[r2SCAN] Ti6Zn5Ga in Cmmm: calculated band gap = 0.00 eV
[r²SCAN+U] ScCrF5 in P21/c: hole mass (at 3° from c) = 12 m_e, hole mass (along b) = 38 m_e
[r2SCAN] YCuZn in P-62m: states at the Fermi level = 0.60 per eV per atom
[r²SCAN+U+rVV10] NH4Co(HCO2)Cl2 in C2/c: mean spins with what they induce (Co) = 3 μB
[r2SCAN] Pd2HfSi in Cmcm: states at Fermi level with spin-orbit coupling = 0.55 per eV per atom
[r2SCAN] FrPd2O3 in R-3m: formation energy = -0.84 eV per atom
[r²SCAN+U+rVV10] NaMnI4 in C2/m: states at the Fermi level = 0.41 per eV per atom
[r2SCAN] Zr4InAlN2 in P-6m2: nearest neighbours (Zr–N) = 2.27 Å, nearest neighbours (Zr–Al) = 2.98 Å, nearest neighbours (Zr–In) = 3.12 Å
[r2SCAN] Tl6TeO6 in R-3: elastic constant (C15) = -3.2 GPa
[HSE06] POF in P2_1: calculated least direct gap = 5.22 eV, calculated band gap with spin-orbit coupling = 5.19 eV
[r2SCAN] MgRuGa in I4mm: field gradient Vzz (Mg) = -0.26 ×10²¹ V/m², field gradient's asymmetry (Mg) = 0.00, quadrupole coupling size (Mg) = 1.23 MHz, highest NQR line (Mg) = 0.369 MHz, field gradient Vzz (Ru) = 3.62 ×10²¹ V/m², field gradient's asymmetry (Ru) = 0.00
[r2SCAN] Zr2Mo in Cmcm: reflectance (450 nm) = 53 %, reflectance (550 nm) = 53 %, reflectance (633 nm) = 56 %, reflectance (650 nm) = 56 %
[HSE06] Cu2ZnSiTe2Se2 in C2: calculated band gap = 1.36 eV
[r2SCAN] γ-anhydrous borax in P-1: mean Bader charge (Na) = 0.90 e, mean Bader charge (B) = 2.43 e, mean Bader charge (O) = -1.65 e
[r2SCAN] Ag2PdGaF6 in P-1: bulk modulus = 70 GPa
[r²SCAN+U] MnRuO4 in I4_1md: bulk modulus = 201 GPa
[HSE06] AgSn2TeSe2 in Cmc2_1: calculated band gap with spin-orbit coupling = 0.00 eV
[r2SCAN] Na2MnRh2S6 in C2/m: electron density of states mass = 7.7 m_e, effective density of conduction states at 300 K = 5.3e+20 per cm³, distance to the next conduction band of its spin = 0.09 eV, hole mass = 1.3 m_e, hole density of states mass = 1.5 m_e, effective density of valence states at 300 K = 4.6e+19 per cm³
[r²SCAN+rVV10] RbTlAu2S2 in Amm2: electron density of states mass = 1.1 m_e, effective density of conduction states at 300 K = 2.9e+19 per cm³, distance to the next conduction band = 1.36 eV, hole mass = 1.2 m_e, hole density of states mass = 2.4 m_e, effective density of valence states at 300 K = 9.6e+19 per cm³
[r2SCAN] La2Zn6In in P-3m1: quadrupole coupling size (Zn) = 6.86 MHz, highest NQR line (Zn) = 1.91 MHz, field gradient Vzz (In) = 6.66 ×10²¹ V/m², field gradient's asymmetry (In) = 0.00, quadrupole coupling size (In) = 124 MHz, highest NQR line (In) = 20.7 MHz
[r2SCAN] Ac4Re6O19 in I23: states at Fermi level with spin-orbit coupling = 0.09 per eV per atom
[r²SCAN+rVV10] PdTeSe4 in C2/m: field gradient Vzz (Te) = -102 ×10²¹ V/m², field gradient's asymmetry (Te) = 0.10
[r2SCAN] TbRu2Ge2 in I4/mmm, 99Ru Mössbauer spectrum: isomer shift against Ru metal (Ru) = -0.45 mm/s, quadrupole coupling (Ru) = 0.35 mm/s, field gradient Vzz (Ru) = 4.54 ×10²¹ V/m², field gradient's asymmetry (Ru) = 0.00
[r2SCAN] Sc2Co2Sn in C2/c: resistivity times mean free path along worst axis = 43.9 ×10⁻¹⁶ Ω m²